bare alpha-Al2O3 (0001), surface Al atom (bonded to 3 O, and to O of the adsorbate; 0.3 Å above the adsorbate-free surface's top heavy atom) beside intact adsorbed HCOOH, coverage 0.73 per nm²
functional: PBEsol ΔSCF on r2SCAN+rVV10 geometries
remark: its calibration, in a metal, may not carry over; at best metastable, as a reacted form is lower
E_B(Al 2p3/2) (adsorbate-free surface E_vac = 0, calibrated to one experimental line): 78.55 eV